Compound & Symmetry & Functional & Result \\
\hline
F5 K1 Na1 Nb1 O1 & Pna2$_1$ & DFT (r2SCAN) & average self-force constant of K 40 N/m; average self-force constant of Na 63 N/m; average self-force constant of Nb 687 N/m; average self-force constant of O 270 N/m; average self-force constant of F 122 N/m \\
Cu1 Er2 O14 S2 Te2 & P$\bar{1}$ & DFT (r2SCAN) & average self-force constant of Er 209 N/m; average self-force constant of Cu 206 N/m; average self-force constant of Te 464 N/m; average self-force constant of S 1234 N/m; average self-force constant of O 304 N/m \\
Cu2Mn3O8 & C2/m & r²SCAN+U & average self-force constant of Cu 166 N/m; average self-force constant of Mn 459 N/m; average self-force constant of O 236 N/m \\
BaY$_2$O$_4$ (barium yttrium oxide) & Fd$\bar{3}$m & DFT (r2SCAN) & average self-force constant of Ba 130 N/m; average self-force constant of Y 221 N/m; average self-force constant of O 138 N/m \\
InAlSb$_2$ (indium aluminum antimonide) & I$\bar{4}$2d & r²SCAN+rVV10 & average self-force constant of In 115 N/m; average self-force constant of Al 130 N/m; average self-force constant of Sb 140 N/m \\
SrCa3Cu2O6 & Cm & DFT (r2SCAN) & average self-force constant of Sr 160 N/m; average self-force constant of Ca 122 N/m; average self-force constant of Cu 254 N/m; average self-force constant of O 145 N/m \\
Sc-Ni compound Sc$_2$Ni & Fd$\bar{3}$m & DFT (r2SCAN) & average self-force constant of Sc 103 N/m; average self-force constant of Ni 61 N/m \\
F5 Ni1 Sb1 & P$\bar{1}$ & r²SCAN+U & average self-force constant of Ni 230 N/m; average self-force constant of Sb 281 N/m; average self-force constant of F 115 N/m \\
Sr$_2$GdNbO$_6$ (strontium gadolinium niobium oxide) & P2$_1$/c & DFT (r2SCAN) & average self-force constant of Sr 107 N/m; average self-force constant of Gd 241 N/m; average self-force constant of Nb 421 N/m; average self-force constant of O 161 N/m \\
AgCuF$_4$ (silver copper fluoride) & P2$_1$/c & DFT (r2SCAN) & average self-force constant of Ag 187 N/m; average self-force constant of Cu 252 N/m; average self-force constant of F 100 N/m \\
Ba1 F4 Ge1 O1 & Pbcm & DFT (r2SCAN) & average self-force constant of Ba 97 N/m; average self-force constant of Ge 529 N/m; average self-force constant of O 282 N/m; average self-force constant of F 133 N/m \\
tetragonal B$_{2}$Co$_{2}$Tb & I4/mmm & DFT (r2SCAN) & average self-force constant of Tb 126 N/m; average self-force constant of Co 299 N/m; average self-force constant of B 188 N/m \\
K2VBr2F4 & Fmmm & r²SCAN+U & average self-force constant of K 34 N/m; average self-force constant of V 436 N/m; average self-force constant of Br 60 N/m; average self-force constant of F 116 N/m \\
Ba2 F1 Mn1 O3 & P4/nmm & r²SCAN+U & average self-force constant of Ba 113 N/m; average self-force constant of Mn 250 N/m; average self-force constant of O 107 N/m; average self-force constant of F 36 N/m \\
Ag2CuAsO4 & P1 & DFT (r2SCAN) & average self-force constant of Ag 54 N/m; average self-force constant of Cu 132 N/m; average self-force constant of As 692 N/m; average self-force constant of O 224 N/m \\
wurtzite ZnTe & P6$_3$mc & r²SCAN+rVV10 & average self-force constant of Zn 88 N/m; average self-force constant of Te 126 N/m \\
Mn2InTaO6 & R3 & r²SCAN+U & average self-force constant of Mn 136 N/m; average self-force constant of In 263 N/m; average self-force constant of Ta 463 N/m; average self-force constant of O 193 N/m \\
Ca3 S2 Se1 & P$\bar{3}$m1 & DFT (r2SCAN) & average self-force constant of Ca 85 N/m; average self-force constant of Se 94 N/m; average self-force constant of S 88 N/m \\
RbBe2PH2 & Cmcm & DFT (r2SCAN) & average self-force constant of Rb 28 N/m; average self-force constant of Be 168 N/m; average self-force constant of P 176 N/m; average self-force constant of H 80 N/m \\
KPrF$_4$ (potassium praseodymium fluoride) & Pnma & DFT (r2SCAN) & average self-force constant of K 53 N/m; average self-force constant of Pr 258 N/m; average self-force constant of F 86 N/m \\
Pt2SeS3 & C2/m & r²SCAN+rVV10 & average self-force constant of Pt 343 N/m; average self-force constant of Se 171 N/m; average self-force constant of S 172 N/m \\
ZnFeIrO$_6$ (zinc iron iridium oxide) & P$\bar{3}$1c & r²SCAN+U & average self-force constant of Zn 95 N/m; average self-force constant of Fe 295 N/m; average self-force constant of Ir 687 N/m; average self-force constant of O 205 N/m \\
SrMoO$_4$ (strontium molybdenum oxide) & Cmcm & DFT (r2SCAN) & average self-force constant of Sr 104 N/m; average self-force constant of Mo 991 N/m; average self-force constant of O 252 N/m \\
Zr$_2$NiP$_2$ (zirconium nickel phosphide) & P6$_3$/mmc & DFT (r2SCAN) & average self-force constant of Zr 164 N/m; average self-force constant of Ni 194 N/m; average self-force constant of P 219 N/m \\
cubic Cu$_2$O(SeO$_3$) & - & DFT (r2SCAN) & average self-force constant of Cu 193 N/m; average self-force constant of Se 504 N/m; average self-force constant of O 219 N/m \\
BaCuP (barium copper phosphide) & P$\bar{6}$m2 & DFT (r2SCAN) & average self-force constant of Ba 71 N/m; average self-force constant of Cu 66 N/m; average self-force constant of P 97 N/m \\
InGeS3 & P-31m & r²SCAN+rVV10 & average self-force constant of In 110 N/m; average self-force constant of Ge 272 N/m; average self-force constant of S 130 N/m \\
C1 N4 Sr4 & Pnma & DFT (r2SCAN) & average self-force constant of Sr 106 N/m; average self-force constant of C 820 N/m; average self-force constant of N 268 N/m \\
Na3 S3 Sb1 & P2$_1$3 & DFT (r2SCAN) & average self-force constant of Na 28 N/m; average self-force constant of Sb 183 N/m; average self-force constant of S 84 N/m \\
Ge1 In2 N4 Zn1 & I$\bar{4}$2m & DFT (r2SCAN) & average self-force constant of Zn 126 N/m; average self-force constant of In 259 N/m; average self-force constant of Ge 401 N/m; average self-force constant of N 262 N/m \\
B8 Cu1 Dy2 O16 & P2$_1$/c & DFT (r2SCAN) & average self-force constant of Dy 227 N/m; average self-force constant of Cu 220 N/m; average self-force constant of B 601 N/m; average self-force constant of O 403 N/m \\
Ag2 Be1 Ge1 S4 & I$\bar{4}$ & DFT (r2SCAN) & average self-force constant of Ag 47 N/m; average self-force constant of Be 120 N/m; average self-force constant of Ge 247 N/m; average self-force constant of S 151 N/m \\